* SnO2 in P3121, (0001) surface, 12.8 Å film: PBE surface energy γ 0.32 J m⁻²
* Al2Cu in Pmmm, no. 47, (110) slab, 4.3 Å thick film: PBEsol surface energy γ 1.08 J m⁻²
* Hf2S in P63/mmc, (10-10) surface, 8.8 Å film: PBE surface energy γ 2.04 J m⁻²
* Ac in Fm-3m, (110) surface, 9.8 Å film: PET-MAD-S 1.6 (machine-learned potential) surface energy γ 0.66 J m⁻²
* IrSbS in Pmn21, (100) surface, 11.5 Å film: PET-OMat-S (machine-learned potential) surface energy γ 1.23 J m⁻²
* alpha-lithium aluminium oxide, (11-20) slab, 8.5 Å thick film: r2SCAN (remark: doubtful: it includes the strain energy of another functional's geometry) surface energy γ 2.27 J m⁻²
* Si2CGe in Pmn21, no. 31, (100) slab, 10.1 Å thick film: PBEsol surface energy γ 1.06 J m⁻²
* ordered Hf0.5Zr0.5O2 in Pmmn, no. 59, (100) slab, 5.4 Å thick film: PBEsol surface energy γ 1.82 J m⁻²
* Na6ZnGe2 in C2/m, no. 12, (010) slab, 10.4 Å thick film: r2SCAN surface energy γ 0.48 J m⁻²
* hcp iridium in P63/mmc, no. 194, (11-20) slab, 4.1 Å thick film: PBE surface energy γ 2.74 J m⁻²
* nickel in Fm-3m, no. 225, (001) slab, 6.9 Å thick film: PBE (remark: doubtful: it includes the strain energy of another functional's geometry) surface energy γ 2.25 J m⁻²; vs experiment: Ni (Fm-3m): mean surface energy = 1.86 J/m²
* TiAl4 in Immm, no. 71, (001) slab, 7.0 Å thick film: PBE surface energy γ 1.33 J m⁻²
* Hf2Ti7 in Amm2, no. 38, (010) slab, 13.6 Å thick film: PET-OMat-S (machine-learned potential) surface energy γ 1.81 J m⁻²
* fcc copper, (111) slab, 8.2 Å thick film: MEAM (force field) surface energy γ 1.17 J m⁻²; vs experiment: Cu (Fm-3m): mean surface energy = 1.75 J/m² (in ultra high vacuum or helium)
* antifluorite Mg2Sn in Fm-3m, (111) surface, 7.8 Å film: optB88-vdW surface energy γ 0.59 J m⁻²
* rutile-type silicon(IV) oxide, (110) slab, 11.8 Å thick film: WC (remark: doubtful: it includes the strain energy of another functional's geometry) surface energy γ 1.27 J m⁻²; vs experiment: SiO2 (phase not stated): mean surface energy = 0.307 J/m² (silica)
* ZnTe in F-43m, (110) surface, 15.0 Å film: bond-order (force field) surface energy γ 0.74 J m⁻²; vs experiment: surface energy = 0.56 J/m² ((110) face, fracture energy, fracture experiments)
* CoNiAlAs in Pmc21, no. 26, (010) slab, 5.7 Å thick film: MACE-MPA-0 (machine-learned potential) surface energy γ 1.73 J m⁻²
* ThRu2Ge2 in I4/mmm, (100) surface, 8.5 Å film: r²SCAN+rVV10 surface energy γ 2.21 J m⁻²
* SrCa2F6 in Immm, no. 71, (110) slab, 6.5 Å thick film: PET-MAD-S 1.6+D3(BJ) (machine-learned potential) surface energy γ 0.55 J m⁻²
* NiP in Pbca, (010) surface, 3.4 Å film: PET-OMat-S (machine-learned potential) surface energy γ 0.61 J m⁻²
* TiFeB2 in Pmn21, no. 31, (100) slab, 4.5 Å thick film: PET-OMat-S (machine-learned potential) (remark: not the ground state) surface energy γ 3.06 J m⁻²
* titanium monoaluminide in P-6m2, no. 187, (11-20) slab, 10.0 Å thick film: PBE (remark: doubtful: it includes the strain energy of another functional's geometry) surface energy γ 1.46 J m⁻²
* KAgBr2 in P-3m1, (10-10) surface, 11.0 Å film: r2SCAN surface energy γ 0.16 J m⁻²